First-principles data

When rocksalt PbTe (space group Fm-3m, cubic) is calculated with GGA-PBE, the computed E_gap is 0.66 eV. In experiments on it, the band gap is 0.31 eV (direct).

We ran PBEsol0 on SmSI-type HfNCl (+2.4% (0001) biaxial strain, out-of-plane dimension fixed) and found that its computed E_gap is 3.96 eV. Experiment gives unstrained HfNCl (β, R-3m) a band gap of 3.5 eV (indirect, approximate).